HgBaO2 in P6_3/mmc, #194 / r²SCAN+rVV10 / net magnetic moment μ: 0.00 Bohr magnetons per atom
MnRhIr in P4/mmm / DFT-r2SCAN / density: 14.23 g/cc / formation energy with respect to competing phases: 13 meV atom⁻¹ / cohesive energy: 5.57 eV per atom / DOS at the Fermi level: 0.75 per eV per atom